Computed values

Compound  Space group  Case  Functional  Remark  Result
hexagonal SnCu3  No. 194  Re_Cu, 1 in 18  r²SCAN  -  unit-cell parameter a 5.541 Å; c-axis lattice parameter 4.278 Å; ⟨d_NN⟩ (dopant site, 12-fold coordination) 2.726 Å; ΔV/V (per-atom volumes) 1.327 %
tetragonal Al5GaAg  No. 123  neutral V_Ga, 28-atom cell, from the pure elements  HSE  doubtful: it includes the strain energy of another functional's geometry  ΔE_f 0.58 eV
cubic Ni3Ti5  No. 229  -  r²SCAN  -  E_form -0.19 eV/atom
monoclinic Al2InScN4 (010) surface  No. 12  6.1 Å film  HSE  -  theoretical minimum direct band gap 1.546 eV
tetragonal GaZn3Pt4Ca2  No. 115  neutral V_Zn (4-fold site), 30-atom cell, from the pure elements  HSE  doubtful: it includes the strain energy of another functional's geometry  ΔE_f 1.27 eV
MgWRh6  P4/mmm  Al substituting for Mg, 1 in 4  vdW-DF2  -  electronic density of states near the Fermi level (within about 0.4 eV) 0.807 states/eV per atom
monoclinic Cu2Sc2Ba2Te3Se3  No. 8  -  HSE  doubtful: it includes the strain energy of another functional's geometry  E_mix (ref. BaScCuTe3 and BaScCuSe3, both Cmcm) 25.25 meV atom⁻¹
tetragonal AlMn  No. 123  Pb_Al, 1 in 16  BLYP  doubtful: it includes the strain energy of another functional's geometry  substitution energy 3.04 eV
infinite-layer CuCaO2  -  Sn_Cu, 12.5% Sn  r²SCAN  -  electronic density of states near the Fermi level (within about 0.4 eV) 0.112 states/eV per atom
triclinic MoNbS3Se  No. 1  Sb_Se, 1 in 6  GFN1-xTB (tight binding)  doubtful: this method may have relaxed the cell to another structure than the given one  electronic density of states near the Fermi level (within about 0.4 eV) 0.533 states/eV per atom
Ba4In2O  P21/m  neutral N interstitial, 28-atom cell, from the pure elements  HSE  doubtful: it includes the strain energy of another functional's geometry  ΔE_f -0.47 eV
orthorhombic AgPt2Y5  No. 69  Ir_Pt, 1 in 8  GGA-PBEsol  -  unit-cell parameter a 10.93 Å; lattice constant b 10.91 Å; c-axis lattice parameter 13.09 Å; ⟨d_NN⟩ (dopant site, 9-fold coordination) 2.912 Å; ΔV/V (per-atom volumes) -0.170 %
orthorhombic Ag2GeS2Te  No. 44  Cd_Ag, 25% Cd  r²SCAN  -  unit-cell parameter a 4.483 Å; lattice constant b 11.95 Å; c-axis lattice parameter 5.783 Å; ⟨d_NN⟩ (dopant site, 4-fold coordination) 2.645 Å; ΔV/V (per-atom volumes) 2.127 %
SrAu3Si2  C2/m  -  HISS  -  electronic density of states near the Fermi level (within about 0.4 eV) 0.304 states/eV per atom
monoclinic InSb3Te6  No. 6  -  r2SCAN+D3(BJ)  -  average volume per atom 32.4 A^3/atom
tetragonal Ti2Sr3O6  No. 139  -  PBEsol+DMFT  -  maximum long-time d-shell magnetic moment in the paramagnetic phase 0.211 μB; largest instantaneous d-electron local moment 1.318 μB
hexagonal NiCo5 (10-10) surface  No. 189  3.7 Å film  HSE  doubtful: the run may have ended in a false, metastable or unconverged electronic or spin state  electronic density of states near the Fermi level (within about 0.2 eV) 0.161 states/eV per atom; near-E_F spin polarization 14.37 %; largest atomic spin magnetic moment 2.321 μB
FeBiO4  I41md  (110) surface, 9.7 Å film  GGA-PBEsol  -  surface formation energy 0.49 J/m²
CaIn2Te4  I422  -  HSE  -  average volume per atom 34.3 A^3/atom
monoclinic HfY2CaP4  No. 10  neutral V_Y (site 2 of 2), 32-atom cell, from the pure elements  r²SCAN  -  ΔE_f 7.69 eV
orthorhombic GaSrP  No. 62  -  SevenNet-l3i5 (machine-learned potential)  -  bulk modulus B 46 GPa
purple plague (Al2Au)  -  Mn_Al, 1 in 16  SCAN  doubtful: it includes the strain energy of another functional's geometry  substitution energy 0.91 eV
SrAuBi  F-43m  (110) surface, 10.0 Å film  GGA-PBEsol  -  surface formation energy 0.64 J/m²
Co3Zn  P-6m2  (11-20) surface, 7.5 Å film  r2SCAN+rVV10  -  E_vac − E_F 4.46 eV